1. LiEuTbS3 (space group C2/m): r2SCAN meta-GGA net moment without the 4f moments of Tb 0.00 μB per formula unit
2. La4Ce3TbN8 (space group R-3m): r2SCAN meta-GGA net moment without the 4f moments of Tb 1.62 μB per formula unit, magnetisation without the 4f moments of Tb 0.069 T, spin polarisation at Fermi level percent without the 4f moments of Tb 63